formula & system & functional & remark & reaction energy (to the separated products, at the best site found) [eV] \\
\hline
amorphous SiO$_2$ surface with an OH density of 4.1 nm⁻² & reaction O-H* + O-Zr(NMe2)3* → (O)2Zr(NMe2)2* + HNMe2 (later ligand exchange; following O-H* + Zr(NMe2)4 → O-Zr(NMe2)3* + HNMe2; the grafted Zr is bonded to one O of the surface), surface cell area 1.45 nm² & rev-vdW-DF2//r2SCAN+rVV10 & not checked against measurements; one patch of a glass that a learned potential made & -0.20 \\